First-principles data

one Ti atom on suspended single-layer 1H-MoSe2 with a vacancy cluster of one Mo plus its six nearest-neighbour Se atoms by rev-vdW-DF2 on r2SCAN+rVV10 geometries (remark: the same calculation in r2SCAN+rVV10 missed its lab check; may not be converged; the empty opening is metastable) -> transition-state energy for penetration relative to the free atom -6.94 eV, transition-state energy for passing through the sheet, relative to an adatom on the pristine sheet -4.77 eV
monoclinic hafnium oxide [P21/c, #14], Sn_Hf–Si_Hf, charge +1, C1 symmetry, atom: the defect's Si, with 4 O as neighbours by r2SCAN -> highest single-atom vibrational wavenumber with all other atoms frozen 661 1/cm, middle principal Einstein frequency of the atom with the rest of the lattice held fixed 610 1/cm, lowest vibrational wavenumber from the single-atom partial Hessian (all other atoms frozen) 507 1/cm
adsorbed Ag cluster of size n = 6 on Al(111), most stable cluster geometry obtained, surface reaction not included by r2SCAN+rVV10 (remark: this method missed its lab check; a larger cell may hold a lower, longer shape) -> E_b/n relative to isolated adatoms (positive = attractive) 0.40 eV, dissociation energy for loss of one atom as an isolated adatom 0.62 eV, E/atom above the bulk metal 0.37 eV, cohesive energy per atom of the adsorbed cluster, including its bonding to the surface, vs. free atoms (positive = bound) 2.80 eV, E_frag (4 + 2 atoms, fragments adsorbed) 0.86 eV, E_frag (3 + 3 atoms, fragments adsorbed) 0.79 eV
gaseous SiH(OMe)⁻, doublet, anion of: hydrido(methoxo)silicon by ωB97X-D3(BJ) -> Si(center)–H(ligand) distance 1.562 Å, distance between the silicon and oxygen atoms 1.741 Å, hydrogen–silicon–oxygen angle 96 °
amorphous In-Ga-Zn-O (In:Ga:Zn = 2:1:1), O atom (bonded to 1 Ga and 2 Zn at 1.81 to 1.98 Å), quenched structure 3, no defects by r2SCAN (remark: such values missed their lab check; a learned potential made the glass; the sign means little, as η is near 1) -> NQCC C_Q for ¹⁷O 4.23 MHz, EFG asymmetry parameter η 0.99
neutral Fe atom interacting with a neutral Br atom in vacuum, head-on impact, CM-frame energies, lowest electronic state obtained by scalar-relativistic ωB97M-V (remark: not checked against measurements) -> minimum approach distance at an energy of 1 eV 1.709 Å, minimum approach distance at an energy of 3 eV 1.635 Å, minimum approach distance at an energy of 10 eV 1.477 Å, minimum approach distance at an energy of 30 eV 1.270 Å, minimum approach distance at an energy of 100 eV 1.015 Å, minimum approach distance at an energy of 300 eV 0.794 Å
MoOI4 on the Mo/Si-terminated (110) surface of tetragonal MoSi2 by detailed balance with unit sticking on r2SCAN+rVV10//rev-vdW-DF2 (remark: the same calculation in rev-vdW-DF2 missed its lab check on binding energies) -> log10 of the rate constant for desorption in s⁻¹ at 200 °C -52.5, log10 of the rate constant for desorption in s⁻¹ at 300 °C -40.1, log10 of the rate constant for desorption in s⁻¹ at 400 °C -31.3
clean α-Al2O3(0001), Si atom (bonded to 3 C and Cl) of intact adsorbed SiMe3Cl, surface concentration Γ = 0.73 nm⁻² by r2SCAN on r2SCAN+rVV10 geometries (remark: at best metastable, as a reacted form is lower) -> Bader effective charge of silicon in the ground state 2.79 e, Bader charge of Si with the core hole (hole charge included) 1.83 e, change in adsorbate Bader electron population from the ground state to the core-hole state (overestimates electron transfer) 0.09
rutile titanium dioxide [P42/mnm, #136], Fe_Ti, charge -2, spin 2, about D2h symmetry, nucleus: Fe with 6 O at 2.04 to 2.10 Å, part of the defect and with the most spin by PBEsol on HSE06 geometries -> local spin population from Voronoi analysis 3.550 electrons
ruthenium (Ru) [P63/mmc, #194], Al_Ru by PBEsol on r2SCAN geometries (remark: not checked against measurements) -> solution energy of Al relative to bulk Al -0.63 eV
LuNi4Sn [F-43m], r2SCAN structure by r2SCAN with spin–orbit coupling + Boltzmann transport with a constant mean free path (remark: the same calculation in r2SCAN missed its lab check) -> ordinary Hall coefficient R_0 in the weak-field limit at 295 K (negative for electron-like carriers) 0.830 ×10⁻¹⁰ m³/C
film of HfO2 on SiO2-covered Si(001), Si atom (bonded to 1 O at 1.65 Å, 1 Cl at 2.08 Å and 2 Si at 2.29 to 2.31 Å; bonded to the added Cl; 0.8 Å into the Si from the Si/SiO2 interface at the channel's upper face) at a Si dangling bond (backed by two Si and one O) with added Cl (charge 0; 0.2 Å into the Si from the Si/SiO2 interface at the channel's upper face) in a stack by HSE06 ΔSCF (remark: atoms' shifts narrowly missed their lab check; one small model of the interface; the frozen core made Si's shifts 12% too large in test molecules) -> XPS binding-energy shift of Si 2p from the same atom's defect-free value 0.74 eV
A-type lanthanum oxide, Ar_i by r2SCAN -> Q_Bader(Ar), q = 0 -0.05 e
amorphous In-Ga-Zn-O (In:Ga:Zn = 5:1:6), O atom (bonded to 2 In and 2 Zn; 2.80 Å from the defect) at an O vacancy (charge +2; the missing O was bonded to 2 In and 2 Zn; nearest metals Zn at 2.3 Å, In at 2.4 Å, Zn at 2.5 Å, In at 2.6 Å and Zn at 3.0 Å) by HSE06 on r2SCAN geometries (remark: such values missed their lab check; a learned potential made the glass) -> NQCC C_Q for ¹⁷O -2.27 MHz
neutral Ne atom interacting with a neutral Xe atom in vacuum, lowest state found, classical two-body scattering using the repulsive portion of V(R), COM collision energy by scalar-relativistic CCSD(T) (remark: the same calculation in r2SCAN missed its lab check on noble gases' repulsion below 80 eV) -> momentum-transfer cross section at 100 eV 3.62 Å², momentum-transfer cross section at 300 eV 2.16 Å², momentum-transfer cross section at 1000 eV 1.07 Å²
the gas-phase dissociation BCl2(NMe2)⁻ → BCl(NMe2) + Cl⁻ by ωB97M-V//ωB97X-D3(BJ) (remark: not checked against measurements; the ion is at best metastable; a dipole-bound anion wouldn't show in this basis) -> reaction energy for dissociation at 0 K 0.97 eV
gas-phase reaction BHF2 → BF2 + H by PBE0-D3(BJ) -> initial-state B-H bond length for the ligand that is lost 1.190 Å, Wiberg-Mayer bond order to the leaving group (total) 0.95, relaxed force constant (1/compliance constant) of the scissile bond 394 N/m, net Bader charge on the leaving group in the reactant -0.61 e, electronic dissociation energy to unrelaxed fragments 458 kJ mol⁻¹
H/Si(001)-(2×1) surface subjected to −3.0% in-plane biaxial strain, neutral Sn atom on Si's site, 2.22 nm² supercell by HSE06-D3(BJ)//r2SCAN+rVV10 (remark: its k-points omit Γ, so the gap may be too wide) -> calculated gap of the thin slab with its surface states (with Sn in the sixth atomic layer) 1.52 eV, highest occupied level of the slab (with Sn in the sixth atomic layer, relative to vacuum) -5.08 eV, lowest unoccupied level of the slab (with Sn in the sixth atomic layer, relative to vacuum) -3.56 eV, calculated gap of the thin slab with its surface states (with Sn in the ninth atomic layer) 1.51 eV, highest occupied level of the slab (with Sn in the ninth atomic layer, relative to vacuum) -5.08 eV, lowest unoccupied level of the slab (with Sn in the ninth atomic layer, relative to vacuum) -3.57 eV
amorphous In-Ga-Zn-O (In:Ga:Zn = 2:2:1), O atom (bonded to 2 In and 1 Zn at 1.97 to 2.15 Å), quenched structure 3, no defects by LAK on r2SCAN geometries (remark: such values missed their lab check; a learned potential made the glass) -> NQCC C_Q for ¹⁷O 3.85 MHz
amorphous In-Ga-Zn oxide (In:Ga:Zn = 1:1:2), O atom (neighbours Ga at 1.89 Å (which has 3 O), Zn at 1.98 Å (4 O), Zn at 2.07 Å (4 O), In at 2.27 Å (6 O); 2.43 Å from the defect) at an O vacancy (charge 0; the missing O was bonded to 2 Ga and 1 Zn; nearest metals Ga at 1.4 Å, Ga at 1.4 Å, Zn at 2.1 Å, In at 3.1 Å and Zn at 3.2 Å), 1 eV broadening, energy scale calibrated to ZnO's measured peak by r2SCAN with half a core hole (remark: such values missed their lab check; a learned potential made the glass) -> O K-edge onset energy (σ = 0.25 Mb) 531.94 eV, center of mass of the O K-edge XAS spectrum between 528 and 548 eV 538.76 eV, 1st peak energy in O K-XANES (of 3 peaks) 534.0 eV, O K-edge photoabsorption peak location (no. 2 of 3) 536.1 eV, oxygen K-edge NEXAFS peak position (3rd peak out of 3) 544.4 eV
clean Cu(111), ordered monolayer of the carboxylic acid C13H26O2 (R-COOH → RCOO* + ½ H2, R = dodecyl), 3.64 molecules per square nanometre, with 1 in the computational cell by BEEF-vdW on rev-vdW-DF2 geometries (remark: not checked against measurements) -> monolayer formation energy per molecule from the uncoated substrate and the vapor (negative values favorable) -1.22 eV, φ (uncoated substrate) 4.99 eV
a-Si3N4 with 4.3 NH2/nm² and 4.3 NH/nm², reaction [C5HF6O2]* + Ru(tmm)(CO)3 → [C5HF6O2]Ru(tmm)(CO)2* + CO (Ru(tmm)(CO)3 = tricarbonyl(trimethylenemethane)ruthenium) at a full inhibitor layer of hexafluoroacetylacetone (enol) (bound by Hhfac + NH2* → C5HO2F6* + NH3; 1.7 per nm²), less one molecule per cell,, 1.16 nm² supercell by r2SCAN+rVV10 (remark: not checked against measurements; its edge-sharing tetrahedra may be unusually reactive; one patch of a glass that a learned potential made; the slab has a lower form) -> TS energy relative to separated reactants 1.20 eV, energy barrier with respect to the adsorbed state 1.98 eV, E(adsorbed products) − E(separated reactants) 0.67 eV, reaction energy from the separated reactants to the separated products 0.89 eV
ligand-exchange pathway from IrCl(CO)3 + Zn(C2H5)2 to Ir(C2H5)(CO)3 + Zn(C2H5)Cl in the gas phase by transition-state theory with Eckart tunneling on ωB97M-V//ωB97X-D3(BJ) (remark: not checked against measurements; overstated, as the saddle lies below the reactants) -> log₁₀ of the rate coefficient in cm³ molecule⁻¹ s⁻¹ at 100 °C in the high-pressure limit -14.7, log₁₀ of the rate coefficient in cm³ molecule⁻¹ s⁻¹ at 200 °C in the high-pressure limit -15.0, log₁₀ of the rate coefficient in cm³ molecule⁻¹ s⁻¹ at 300 °C in the high-pressure limit -15.2, log₁₀ of the rate coefficient in cm³ molecule⁻¹ s⁻¹ at 400 °C in the high-pressure limit -15.3
atomic C adlayer on Si-terminated Mo3Si(110), surface cell area 1.35 nm² by rev-vdW-DF2 (remark: not checked against measurements) -> E_f per adsorbate at 0.7 nm⁻² (average, referenced to CH4(g) and H2(g)) 2.40 eV